First-principles data

With r2SCAN, we obtain for Hf2Zr2TiSe10 (space group R3m) a theoretical band gap of 0.00 eV.
Calculations on ordered Mg$_{0.5}$Cd$_{0.5}$Pd$_{2}$Ga (space group No. 123) with HSE06 (remark: doubtful: it includes the strain energy of another functional's geometry) yield a formation enthalpy of -0.75 eV per atom.
Calculations on the Fe-Ir-Ga-Sn compound Fe$_{4}$Ir$_{2}$GaSn (space group No. 115) (same cell size and shape as Fe$_{4}$Ir$_{2}$GaGe) with PBEsol yield a polycrystalline shear wave velocity of 2.454 km/s and a Debye temperature derived from elastic moduli of 355.1 K.
Calculations on the Re-Pt-Zn compound RePt$_{6}$Zn (space group No. 123) with SevenNet-0 (machine-learned potential) yield a cell volume per atom of 15.3 Å³ per atom.
With PBEsol, we obtain for the Mg-Ti-Fe compound MgTi$_{3}$Fe$_{8}$ (space group No. 160) (remark: doubtful) a total magnetic moment per atom of 0.88 μB per atom.
With GW (G0W0 from r2SCAN), we obtain for Li$_{4}$Sr$_{4}$Bi$_{3}$Sb (lithium strontium bismuth antimonide) (space group No. 107) (under uniaxial strain of +0.75% in the [100] direction) a theoretical band gap of 1.49 eV.
With PBEsol+DMFT, we obtain for the Au-Mn compound Au$_{6}$Mn$_{5}$ (space group No. 71) (remark: not the ground state) a maximum long-time d-shell magnetic moment in the paramagnetic phase of 3.902 μB and a maximum short-time (τ = 0) d-shell moment of 3.986 μB.
Calculations on the Ir-Cu compound IrCu (space group No. 221) with MS-B86bl yield a total magnetic moment per atom of 0.33 μB per atom.
Calculations on Pb$_{2}$Hf$_{2}$ZrO$_{8}$ (lead hafnium zirconium oxide) (space group No. 12) with r2SCAN yield a smallest first-neighbour distance of oxygen of 2.045 Å and a maximum distance from O to its first-shell neighbors of 2.347 Å.
Calculations on the Pt-Cu compound Pt$_{4}$Cu$_{3}$ (space group No. 146) with PET-OMAD-S (machine-learned potential) yield a formation enthalpy of -0.10 eV per atom.
Calculations on the Cr-Co-Ir compound Cr$_{2}$Co$_{3}$Ir$_{3}$ (space group No. 69) with PBEsol (remark: doubtful) yield a D(E) averaged from about 0.2 eV below to about 0.2 eV above E$_{F}$ of 0.984 states/eV per atom, a spin polarization near the Fermi level of 25.39 % and a max. atomic spin moment m$_{s}$ of 1.463 μB.
Calculations on Mo$_{3}$S$_{4}$Te$_{2}$ (space group No. 156) (-1% (0001) biaxial strain) with r2SCAN yield a theoretical band gap of 0.00 eV.
With PBEsol, we obtain for cobaltous oxide (space group No. 216) (↑↑↓↓ spin order) (remark: doubtful) a max. atomic spin moment m$_{s}$ of 1.774 μB. In experiments on CoO (Fm-3m), the ordered moment is 3.8 μB (for Co, bulk).
With MACE-MPA-0 (machine-learned potential), we obtain for the Au-Zn compound Au$_{4}$Zn (space group No. 139) a lowest q = 0 optical phonon frequency ν$_{opt}$ (minus sign if imaginary) of 41.74 cm-1.
With PBEsol+D3(BJ), we obtain for AlAsSiS (space group No. 156) a CBM effective mass of 0.42 mₑ.
Calculations on CrBiS$_{2}$ (chromium bismuth sulfide) (space group No. 166) with PBEsol yield a total magnetic moment per atom of 0.00 μB per atom.